rhombohedral Sr4As2HBr in No. 166; DFT (r2SCAN); volume 30.3 Å3/atom
rhombohedral ordered Si0.5Ge0.1Sn0.4 in No. 160, P = 2 GPa; MACE-MPA-0 (machine-learned potential); volume 25.6 Å3/atom
orthorhombic Cr2Mn in No. 63, biaxial ε∥ = -0.8%, (010) plane; hybrid DFT (HSE06); volume 10.8 Å3/atom
hexagonal ZrNi6Si4 in No. 187; vdW-DF3-opt2; volume 12.2 Å3/atom